[r2SCAN] AuInGa2 (space group R3m): interband ε2 (3 eV) = 10, interband ε2 (5 eV) = 2.8
[r2SCAN] Ca6In5Al (space group Cmmm): interband ε2 (0.5 eV) = 3.7, interband ε2 (0.75 eV) = 7.8, interband ε2 (1 eV) = 12, interband ε2 (1.25 eV) = 14, interband ε2 (1.5 eV) = 21, interband ε2 (2 eV) = 11
[r2SCAN] Rh2Pt3 (space group I4/mmm): interband ε2 (0.5 eV) = 277, interband ε2 (0.75 eV) = 122, interband ε2 (1 eV) = 60, interband ε2 (1.25 eV) = 44, interband ε2 (1.5 eV) = 34, interband ε2 (2 eV) = 24
[r2SCAN] L21 TiMnCo2: interband ε2 (3 eV) = 29, interband ε2 (5 eV) = 7.5
[r2SCAN] ScNb4S8 (space group P63/mmc): interband ε2 (3 eV) = 9.1, interband ε2 (5 eV) = 11
[r2SCAN] Y2Au5Zn5 (space group Pmmm): interband ε2 (0.5 eV) = 117, interband ε2 (0.75 eV) = 65, interband ε2 (1 eV) = 33, interband ε2 (1.25 eV) = 20, interband ε2 (1.5 eV) = 14, interband ε2 (2 eV) = 8.8
[r²SCAN+rVV10] SrLa2MgN (space group P4/mmm): interband ε2 (3 eV) = 6.2, interband ε2 (5 eV) = 4.4
[r2SCAN] Ti5S2 (space group C2/c): interband ε2 (3 eV) = 14, interband ε2 (5 eV) = 6.7